At the r²SCAN level, an O atom (bonded to 1 In, 1 Ga and 1 Zn; 3.12 Å from the defect) at an O vacancy (charge +2; the missing O was bonded to 3 In and 1 Ga; nearest metals In at 2.1 Å, Ga at 2.3 Å, In at 2.5 Å, In at 3.0 Å and Ga at 3.3 Å) in amorphous InGaZnO4 (remark: not checked against measurements; a learned potential made the glass; includes a lasting rearrangement of the glass; without the cell's charged background, about 0.2 eV higher per unit of positive charge; with the core hole its sign may differ) shows an O 1s BE shift (initial state only) vs. mean O BE of the defect-free film of -0.26 eV and a change in the atom's initial-state O 1s binding energy on introducing the defect of -0.08 eV.